Computed values

Crystal  Space group  System  Method  Remark  Log10 of the solubility in F atoms per host atom (100 °C)  Log10 of the solubility in F atoms per host atom (400 °C)  Log10 of the solubility in F atoms per host atom (800 °C)
CW  P-6m2, no. 187  fluorine interstitial, under 1 bar each of HF and H2, if no compound forms  DFT (r2SCAN)  not checked against measurements  -74.5  -43.8  -29.5